Simulation summary

Compound, Case, Functional, Remark, Result
unfunctionalized Cu2O(111), "ordered monolayer of the carboxylic acid C12H22O2 (R-COOH → RCOO* + H*, R = undec-10-enyl, H* on a surface anion), coverage 4.84 molecules nm⁻², 3 per surface cell", r²SCAN+rVV10 on rev-vdW-DF2 geometries, "this kind of calculation missed its lab check; such changes were mostly too negative; a non-stoichiometric surface may be more stable; not every molecule is bonded to the surface; protons moved, so the layer isn't quite the equation's product; includes a rearrangement of the surface", "surface-dipole contribution to the work function change on coating (vacuum-level step, no band bending) -0.77 eV"
antiperovskite AlCLa3, structure optimized with r2SCAN, r²SCAN + SOC + Boltzmann transport with a constant relaxation time, the same calculation in r2SCAN missed its lab check on Hall coefficients for a constant mean free path, "ordinary Hall effect (OHE) coefficient at 295 K (weak field, negative for electrons) 10.4 ×10⁻¹⁰ m³/C"